Computed values

Calculations on PbSSnTe (R3m, No. 160) with PW91 (remark: doubtful: the gap is so narrow that the bands may be crossed or inverted) yield a calculated E_g of 0.13 eV.
Calculations on SrSnS3 (P63/mmc) with PBE+D3(BJ) yield a calculated E_g of 0.00 eV.
Calculations on HfTiO4 (P2/c) (+1.6% biaxial strain in the (001) plane) with HSE06 yield a calculated E_g of 4.71 eV. Experimentally, HfTiO4 (orthorhombic, Pbcn) has an optical gap of 3.42 eV (film, annealed, indirect allowed transition, XPS Hf:Ti 0.38:0.62, optical absorption).
With PBEsol, we obtain for Mg2SeSO8 (Amm2) a calculated E_g of 3.63 eV.
With HSE06, we obtain for the tin silicide SnSi7 (Pmm2, No. 25) (keeping the GeSi7 lattice) (remark: doubtful: the step to a band edge, which was taken from another method's bands, may not hold here) a calculated E_g of 0.68 eV.
With GFN1-xTB (tight binding), we obtain for TiS (Fm-3m) a calculated E_g of 0.00 eV.
Calculations on Ge3Ni3PdSi (Pm, No. 6) (+3.6% uniaxial strain parallel to [100]) with PW91 yield a calculated E_g of 0.00 eV.
With PBE, we obtain for the yttrium gallium aluminum nitride YGaAl4N6 (Cm, No. 8) ((001)-plane biaxial strain: +0.5%) a calculated E_g of 2.71 eV.
Calculations on the indium gallium phosphide InGaP2 (P3m1, No. 156) with r2SCAN yield a calculated E_g of 1.02 eV. Experimentally, Ga0.5In0.5P (alloy, F-43m) has a band gap of 1.9 eV (298 K, direct, random alloy (disordered Ga/In)).
Calculations on the scandium indium aluminum nitride Sc2In2AlN5 (C2/m, No. 12) with PBEsol yield a calculated E_g of 1.50 eV.
With PBE0@PBE, we obtain for the zirconium tin sulfide ZrSn3S8 (C2/m, No. 12) (+1% uniaxial strain parallel to [010]) (remark: doubtful: the k-points may have missed a band edge, or a crossing of bands) a calculated E_g of 1.56 eV.
Calculations on the scandium thallium telluride ScTlTe2 (I4/mcm, No. 140) with WC yield a calculated E_g of 0.93 eV.
Calculations on HfSSnTe3 (Pm, No. 6) (shear strain of +4.5% between the [010] and [100] directions) with r²SCAN+D3(BJ) yield a calculated E_g of 0.00 eV.
With HSE06@PBE, we obtain for the cadmium mercury telluride Cd2HgTe3 (I-4m2, No. 119) ((001)-plane biaxial strain: -0.8%) (remark: doubtful: the k-mesh, or the interpolation on it, may be too coarse) a calculated E_g of 0.93 eV.
With PBE, we obtain for GeSb2SeTe3 (Imm2, No. 44) (at p = 1 GPa) a calculated E_g of 0.00 eV.
Calculations on CHf2N2Zr (I4/mmm, No. 139) (-2.4% (001) biaxial strain, out-of-plane dimension fixed) with PBE yield a calculated E_g of 0.00 eV.
With HSEsol, we obtain for orthorhombic-I ZrO2 (Pbca) (on the lattice of TiO2) a calculated E_g of 4.96 eV. Measurements on unstrained ZrO2 (phase not stated) find a band gap of 5.8 eV.
Calculations on GeIn3SbSe7 (P3m1, No. 156) ((0001)-plane biaxial strain: -0.75%) with PBE0 yield a calculated E_g of 1.13 eV.
Calculations on a free-standing 2D crystal of zirconium titanium sulfide Zr3TiS8 with HSE06 yield a calculated E_g of 1.54 eV.
With optB88-vdW, we obtain for the scandium indium oxide ScInO3 (R3c, No. 161) a calculated E_g of 2.71 eV.
With GW (G₀W₀@PBE), we obtain for the scandium copper aluminum oxide ScCu2AlO4 (P-3m1, No. 164) (keeping the ScCu2GaO4 lattice) a calculated E_g of 3.03 eV.
Calculations on a free-standing 2D crystal of SSeV with PW91 (remark: doubtful: so small a gap may close between the k-points) yield a calculated E_g of 0.05 eV.
With PW91, we obtain for Cd3SSe5Zn3 (P3m1, No. 156) a calculated E_g of 0.65 eV.
With GFN1-xTB (tight binding), we obtain for GeSi (Pmm2, No. 25) (remark: doubtful: the gap is so narrow that the bands may be crossed or inverted) a calculated E_g of 0.11 eV. When Si0.5Ge0.5 (alloy, amorphous) is measured, the optical gap is 1.45 eV (film, hydrogenated a-Si,Ge:H, about 50 at.% Ge, glow discharge, Tauc plot).